Calculated properties

DFT-PBEsol predicts that PdAuCuSn2 in P3m1 has a density of states within about 0.2 eV of the Fermi level of 0.322 states/eV per atom, a shear modulus (Hill average) of 22.16 GPa, a Young's modulus (Hill average) of 62.41 GPa, an elastic constant C11 of 142.1 GPa, an elastic constant C12 of 114.2 GPa and an elastic constant C13 of 79.90 GPa.
HISS+SOC predicts that a (101) thin film of Ag4Ca5Zn (film thickness ~7 Å, {510}-oriented with respect to the parent cubic axes, Cu in place of the outermost Ag) has a density of states within about 0.2 eV of the Fermi level of 0.442 states/eV per atom.